DFT results

orthorhombic MnCoAl12 (No. 38); DFT-r2SCAN; Co–Al nearest-neighbor distance: 2.42 Å; Mn–Al nearest-neighbor distance: 2.44 Å
orthorhombic Ca3Ni2P3 (No. 63); DFT-r2SCAN; electric field gradient (EFG) Vzz at nickel nuclei: 4.77 ×10²¹ V/m²; Ni quadrupolar asymmetry parameter ηQ: 0.39; magnitude of CQ(Ni): 18.7 MHz; highest Ni NQR frequency: 9.59 MHz